Na3Ba3AsSb2 (space group P-62m) by MS1 => V/N 34 Å³ per atom
SnSi4O9 (space group C2) by r2SCAN => calculated smallest direct gap 3.780 eV
Hf2PdPt3 intermetallic (space group P4mm) by PBEsol => ΔEf -1.0 eV/atom
Nb5Cr (space group Cmmm) by SevenNet-l3i5 (machine-learned potential) => V/N 17 Å³ per atom
ZrFeRhGa (space group F-43m) by BLYP => bulk modulus B 157 GPa
iron aluminum germanide Fe2AlGe (space group Fm-3m) by SevenNet-0 (machine-learned potential) => ΔEf -0.3 eV/atom
rhombohedral nickel(III) fluoride (space group R-3c) by HISS => V/N 11 Å³ per atom
AgCuZnSiTe4 (space group I-4) by HSE06 (remark: without LO-TO splitting) => top zone-centre optical mode 357 1/cm
TiHf (space group Pmma) by WC => N(E) within ~0.2 eV of EF 1.100 states/eV per atom, average Fermi velocity 2.645 10⁵ m/s
Al2BSb3 (space group I-4m2) by r2SCAN => Debye temperature from elastic constants 326.9 K
CoPt2 intermetallic (space group Immm) by PBEsol => magnetic moment per atom 0.9 μB/atom
hexagonal vanadium disilicide by mBEEF => N(E) within ~0.2 eV of EF 0.532 states/eV per atom, energy difference ΔE with respect to the P6422 phase 0.00 meV per atom
Zr2AgAl3 intermetallic (space group R-3m) by r2SCAN => mass per unit volume 5.758 g/cc, ⟨dNN⟩ 2.802 angstrom, cell length a 5.370 angstrom, c-axis lattice parameter 12.87 angstrom, average distance from the Ag site to its 6 nearest neighbors 2.646 angstrom
chalcopyrite silver aluminum ditelluride, at 8 GPa by PBEsol (remark: without LO-TO splitting) => top zone-centre optical mode 359 1/cm
CuPt4 intermetallic (space group I4/m), -1.6% equibiaxial strain in (001) by MEAM (force field) => lowest Γ-point phonon frequency excluding acoustic modes (imaginary reported as negative) 103.3 1/cm
MgCu2GeTe4 (space group I-42m) by HSE06 => V/N 29 Å³ per atom
Pt3Pd2 intermetallic (space group P-3m1) by SevenNet-l3i5 (machine-learned potential) => bulk modulus B 197 GPa
SiSb2Se4 (space group R-3m), on the lattice of SiSb2Te4 by HSE06 (remark: doubtful: a control may not isolate what it is meant to, or may not be quite as described) => calculated bandgap 0.3 eV
LiSrCuClF5 (space group P1) by TM => calculated bandgap 1.1 eV
La3Te2S (space group P-3m1), at 2 GPa by r2SCAN => change in cell volume -2.858 %
Mn2B2Si (space group Cmmm), -0.8% biaxial strain in the (001) plane by r2SCAN => V/N 8 Å³ per atom
CdGa2Se4 (space group P-42m), on the lattice of ZnGa2Se4 by PBEsol => lowest Γ-point phonon frequency excluding acoustic modes (imaginary reported as negative) 54.87 1/cm
MgCaTe2 (space group P4/mmm) by PBEsol => c44 20.82 GPa, Voigt-Reuss-Hill Poisson ratio ν_VRH 0.245, speed of sound (longitudinal, polycrystalline) 4.172 km s⁻¹, speed of sound (shear waves, polycrystal) 2.425 km s⁻¹, Debye temperature from elastic constants 261.5 K
Na2InAlSeS3 (space group P1) by r2SCAN => mass per unit volume 2.977 g/cc, ⟨dNN⟩ 2.428 angstrom, cell length a 6.420 angstrom, cell length b 6.494 angstrom, c-axis lattice parameter 6.605 angstrom, mean nearest-neighbour (NN) distance of selenium for a coordination number of 4 2.690 angstrom